Formula; System; Method; Remark; Vertical position of the mobile cation relative to the layer centre (positive up) at s = 0.39 Å [angstrom]; Vertical position of the mobile cation relative to the layer centre (positive up) at s = 0.76 Å [angstrom]; Vertical position of the mobile cation relative to the layer centre (positive up) at s = 1.28 Å [angstrom]; Vertical position of the mobile cation relative to the layer centre (positive up) at s = 1.63 Å [angstrom]; Vertical position of the mobile cation relative to the layer centre (positive up) at s = 2.07 Å [angstrom]; Vertical position of the mobile cation relative to the layer centre (positive up) at s = 2.48 Å [angstrom]
CuInP2S6-type CuInP2Se6 monolayer; at +4% biaxial strain, uniform polarization reversal at fixed lattice, starting with the dipole pointing up, s is the path length over all atoms; r²SCAN+rVV10; not checked against measurements; 1.06; 0.78; 0.45; 0.32; 0.17; 0.00